DFT results

Within r2SCANh, KCO₂H (space group Cmcm) is found to have a reflectivity R(λ = 589 nm) of 4.227 %, an optical constant n at 589 nm of 1.518, an optical extinction coefficient at a wavelength of 589 nm of 0.000, an optical constant n at 193 nm of 1.764 and an optical extinction coefficient at a wavelength of 193 nm of 0.008. Within LAK, Ru₄IrPtNi₂Al₈ (space group Fmm2) is found to have a reflectivity R(λ = 589 nm) of 49.66 %, an optical constant n at 589 nm of 2.661, an optical extinction coefficient at a wavelength of 589 nm of 2.783, an optical constant n at 193 nm of 2.318 and an optical extinction coefficient at a wavelength of 193 nm of 1.573. AuNbS₃ (space group P2₁/m) was studied in rev-vdW-DF2, where its reflectivity R(λ = 589 nm) equals 33.99 %, its optical constant n at 589 nm equals 3.275, its optical extinction coefficient at a wavelength of 589 nm equals 1.253, its optical constant n at 193 nm equals 1.442 and its optical extinction coefficient at a wavelength of 193 nm equals 1.935. TiNi₄Al₅ (space group P4/mmm) (-1% biaxial strain in the (001) plane) was studied in PBEsol, where its reflectivity R(λ = 589 nm) equals 51.77 %, its optical constant n at 589 nm equals 2.340, its optical extinction coefficient at a wavelength of 589 nm equals 2.872, its optical constant n at 193 nm equals 1.630 and its optical extinction coefficient at a wavelength of 193 nm equals 2.297.